Calculated properties

Task: estimate the DFT (PBEsol) result for GaPt8Lu2Sb (space group R3m).
Answer: lattice parameter along the a axis 5.288 Å, cell parameter along the c axis 26.19 Å, mass density 16.52 g/cm3, avg. NN distance r_NN 2.724 Å, minimum first-shell coordination distance d_min of Ga 2.721 Å and largest Ga–ligand distance in the first coordination shell 2.721 Å